r2SCAN meta-GGA gives SrMo2O4(AsO4)2 in P21/c, No. 14 a lattice thermal conductivity along a at 300 K by the Boltzmann equation in r2SCAN of 2.27 W/(m K), a lattice thermal conductivity along b at 300 K by the Boltzmann equation in r2SCAN of 1.13 W/(m K), a lattice thermal conductivity along c at 300 K by the Boltzmann equation in r2SCAN of 1.48 W/(m K), a free path beyond which half of the heat is carried at 300 K by the Boltzmann equation in r2SCAN of 6.0 nm, a mean lattice thermal conductivity with one isotope of each element at 300 K by the Boltzmann equation in r2SCAN of 1.63 W/(m K) and a share of the heat-carrying phonons' scattering that is by four-phonon collisions at 300 K by the Boltzmann equation in r2SCAN of 11.6 %.
r2SCAN+rVV10 gives silver pyrotungstate in P-1, No. 2 a largest acousto-optic figure of merit for longitudinal sound of 61.27 10⁻¹⁵ s³/kg, a largest Brillouin figure n⁷p²/ρv of 1309 10⁻⁹ m² s/kg, a change of the mean refractive index with pressure of 22.20 10⁻³ per GPa and a largest stress-optic coefficient of 23.49 per TPa.
DD-RSH-CAM with spin-orbit coupling gives MgCdSe2 in P-4m2, No. 115 a calculated band gap of 3.07 eV.
r2SCAN meta-GGA predicts that LiMg2Ag2 (100) in Cmcm, No. 63 has a work function of 3.89 eV.
r2SCAN+D4 predicts that rhombohedral diantimony tritelluride has an exfoliation energy of 16.5 meV/Å².
Boltzmann equation in r2SCAN+rVV10 predicts that Y3AlSe6 in Cmc21, No. 36 has a share of the lattice thermal conductivity that is tunnelling between modes at 300 K by the Boltzmann equation in r2SCAN of 8.70 %, a ratio of the best direction's lattice thermal conductivity to the worst's at 300 K by the Boltzmann equation in r2SCAN of 1.38, a lattice thermal conductivity in its worst direction at 300 K by the Boltzmann equation in r2SCAN of 2.00 W/(m K), a mean width of the phonons, as a share of their frequency, at 300 K by the Boltzmann equation in r2SCAN of 1.32 % and a mean lattice thermal conductivity in r2SCAN with dispersion forces at 300 K of 2.48 W/(m K).
HSE06 hybrid DFT gives zircon-type LuVO4 in I41/amd a lattice thermal conductivity in its best direction at 300 K by the Boltzmann equation in HSE06 of 7.39 W/(m K).
r2SCAN with the coupling to phonons predicts that Sc2ZrN2 in Immm has a Sommerfeld coefficient γ in r2SCAN, with any correction for spin-orbit coupling of 8.46 mJ/(mol K²).
r2SCAN meta-GGA gives La2GaN3 in C2/c an electron mass in the lightest direction of 0.94 mₑ, an electron mass in the heaviest direction of 1.60 mₑ, an electrons' distance to the next band at their edge of 0.11 eV, an electrons' least distance to the next band, among the states near their edge of 0.00 eV, a distance from the electrons' edge to the other spin's of 0.00 eV and a hole mass in the lightest direction of 0.58 mₑ.
r2SCAN+rVV10 gives the (10-1) surface of Pb6Te5 in C2/m a surface energy of 0.30 J/m².
r2SCANh gives SrAl2SiO3N2 in P212121, No. 19 an electronic permittivity of 3.20, a lowest optical vibration at Γ of 79 cm⁻¹ and a highest vibration at Γ, with the longitudinal shift of 1049 cm⁻¹.
Boltzmann equation in r2SCAN, with Sn's mass set to 91.2 gives Zr3SnO8 in P1 (temperature: 300, grain: 20, mass of: Sn, mass: 91.2) a mean lattice thermal conductivity at 300 K by the Boltzmann equation in r2SCAN, with one element's mass changed of 6.63 W/(m K), a lattice thermal conductivity in its best direction at 300 K by the Boltzmann equation in r2SCAN, with one element's mass changed of 7.22 W/(m K), a lattice thermal conductivity in its worst direction at 300 K by the Boltzmann equation in r2SCAN, with one element's mass changed of 6.07 W/(m K), a ratio of the best direction's lattice thermal conductivity to the worst's at 300 K by the Boltzmann equation in r2SCAN, with one element's mass changed of 1.19, a mean lattice thermal conductivity with one isotope of each element at 300 K by the Boltzmann equation in r2SCAN, with one element's mass changed of 6.68 W/(m K) and a mean width of the phonons, as a share of their frequency, at 300 K by the Boltzmann equation in r2SCAN, with one element's mass changed of 1.80 %.